Calculated properties

The reaction O-H* + Ru(chd)(CO)3 → O-Ru(CO)3(chd·H)* (Ru(chd)(CO)3 = tricarbonyl(1,3-cyclohexadiene)ruthenium) at a full inhibitor layer of bis(dimethylamino)dimethylsilane (bound by SiMe2(NMe2)2 + H* → SiC4H12N* + C2H7N; 2.1 per nm²), less one molecule per cell, on amorphous SiO2 with 4.1 OH/nm² (1.45 nm² supercell) was studied in optB88-vdW//r2SCAN+rVV10 (remark: not checked against measurements; an unconfirmed saddle; one patch of a glass that a learned potential made; the reference layer relaxed to a lower form; the slab has a lower form), where its E_TS relative to the separated reactants equals 0.39 eV, its ΔE‡ (from the adsorbed state) equals 1.32 eV and its ΔE‡ shift of the TS level by the inhibitor (inhibited − uninhibited, best site on each) equals 0.74 eV.
The reaction CCTBA → Co2(CO)5(C6H10)* + CO* (CCTBA = dicobalt hexacarbonyl tert-butylacetylene) on pristine Ru(0001) (1.01 nm² supercell) was studied in optB88-vdW//r2SCAN+rVV10 (remark: r2SCAN+rVV10 missed its lab check on barriers; a lower path may exist), where its E_TS relative to the separated reactants equals -5.48 eV.
Within r2SCAN+rVV10, the reaction Hf(OtBu)4 → Hf(OtBu)3* + OtBu* (Hf(OtBu)4 = tetrakis(tert-butoxo)hafnium) at a full inhibitor layer of 3-hexyne (bound by hexyne → C6H9* + ½ H2; 3.4 per nm²) on pristine W(110) (1.48 nm² supercell) (remark: not checked against measurements; a surface atom is drawn up, over an unknown barrier; from a constrained structure, not a true saddle) is found to have an E_TS relative to the separated reactants of 4.77 eV, a ΔE‡ (from the adsorbed state) of 5.62 eV and a ΔE‡ shift of the TS level by the inhibitor (inhibited − uninhibited, best site on each) of 7.67 eV.
The reaction [C2F3O2]* + Ru(tmm)(CO)3 → [C2F3O2]Ru(tmm)(CO)2* + CO (Ru(tmm)(CO)3 = tricarbonyl(trimethylenemethane)ruthenium) at a full inhibitor layer of CF3COOH (bound by CF3COOH + NH2* → C2O2F3* + NH3; 3.4 per nm²) on a-Si3N4 with 4.3 NH2/nm² and 4.3 NH/nm² (1.16 nm² supercell) was studied in ωB97M-V//r2SCAN+rVV10 (remark: not checked against measurements; an unconfirmed saddle; its edge-sharing tetrahedra may be unusually reactive; one patch of a glass that a learned potential made; the slab has a lower form), where its E_TS relative to the separated reactants equals 1.02 eV and its ΔE‡ (from the adsorbed state) equals 1.61 eV.
Within ωB97M-V//r2SCAN+rVV10, the reaction O-H* + Mo(MeCp)(CO)2(NO) → O-Mo(CO)2(NO)* + MeCpH (Mo(MeCp)(CO)2(NO) = dicarbonyl(methylcyclopentadienyl)(nitrosyl)molybdenum) at a full inhibitor layer of aniline (bound by aniline + OH* → C6H6N* + H2O; 4.5 per nm²) on amorphous Al2O3 with 7.2 OH per nm² (1.11 nm² cell) (remark: not checked against measurements; from a constrained structure, not a true saddle; one patch of a glass that a learned potential made; the slab has a lower form) is found to have an E_TS relative to the separated reactants of 6.83 eV, a ΔE‡ (from the adsorbed state) of 7.50 eV and a ΔE‡ shift of the TS level by the inhibitor (inhibited − uninhibited, best site on each) of 6.21 eV.